Computed values

| compound | space group | case | method | result |
|---|---|---|---|---|
| NbFe4Pd | F-43m | neutral Fe vacancy, 24-atom cell | HSE06 | density of states within about 0.4 eV of the Fermi level 0.533 states/eV per atom; spin polarisation near the Fermi level -27.06 %; net spin moment of the cell 37.82 μB; largest spin moment on one atom 3.122 μB |
| Ni2Ge | P63/mmc, hexagonal | arsenic atom occupying a germanium lattice site (AsGe), 1 in 12 | BEEF-vdW | density of states within about 0.4 eV of the Fermi level 0.621 states/eV per atom |
| Ba2MgCu3As4 | P-4m2 | neutral Cu vacancy (4-fold site), 30-atom cell | HSE06 | density of states within about 0.4 eV of the Fermi level 0.267 states/eV per atom |
| Hf3Co2Au3 | P-62m | - | r²SCAN | density of states within about 0.4 eV of the Fermi level 0.595 states/eV per atom |
| Co9B2Ge4 | I-42m, tetragonal | neutral native boron interstitial (B(i)), 30-atom cell | PBEsol | density of states within about 0.4 eV of the Fermi level 0.876 states/eV per atom; spin polarisation near the Fermi level -10.37 %; net spin moment of the cell 3.815 μB; largest spin moment on one atom 0.357 μB |
| MgTiPdIn | P4mm, tetragonal | - | r²SCAN | density of states within about 0.4 eV of the Fermi level 0.730 states/eV per atom |
| Sc4Pd2AgIn | R-3m, rhombohedral | - | r²SCAN | density of states within about 0.4 eV of the Fermi level 0.696 states/eV per atom |
| Ca2Ga7Ge | P-4m2 | - | mBEEF | density of states within about 0.4 eV of the Fermi level 0.278 states/eV per atom |